Sn(NMe2)4 adsorbed on α-cristobalite SiO2(101) with 4.9 single silanols per nm², coverage 0.61 per nm², intact by ωB97M-V//r2SCAN+rVV10 (remark: the same calculation in r2SCAN+rVV10 missed its lab check) → E_ads (negative for stable adsorption) -1.28 eV
SiI4 on a Si(100)-(2×1) slab whose dimers each hold one OH and one H, with all OH on the same side of the row, coverage 0.85 per nm², intact by rev-vdW-DF2//r2SCAN+rVV10 (remark: not checked against measurements) → E_ads (negative for stable adsorption) -0.62 eV